{"compound": "low-density a-InGaZnO4 (ρ = 4.75 g/cm³)", "system": "Zn atom (bonded to 4 O; to 5 O without the defect; 3.34 Å from the defect) at interstitial H (charge +1; as a hydroxyl; nearest metals In at 2.6 Å, In at 2.6 Å, In at 3.0 Å, Ga at 3.0 Å and Zn at 3.3 Å)", "method": "DFT-r2SCAN", "remark": "such values missed their lab check; a learned potential made the glass", "quadrupole coupling C_Q of ⁶⁷Zn [MHz]": -14.5, "field-gradient asymmetry η": 0.77}